Calculated properties

Task: estimate the r²SCAN result for ThHfN₂ (R3̄m, no. 166).
Answer: formation energy per atom -1.80 eV/atom

Task: estimate the r²SCAN result for V2BC (Cmcm).
Answer: formation energy per atom -0.72 eV/atom

Measurements on K2MoCl6 (Fm-3m) find a formation enthalpy of -1475 kJ/mol (single crystal, 298 K).
Task: estimate the r2SCAN+U result for K2MoCl6 (Fm-3m).
Answer: formation energy per atom -1.65 eV/atom

Task: estimate the r2SCAN+rVV10 result for ordered K₀.₅Na₀.₅CuTe (P3̄m1, no. 164).
Answer: formation energy per atom -0.63 eV/atom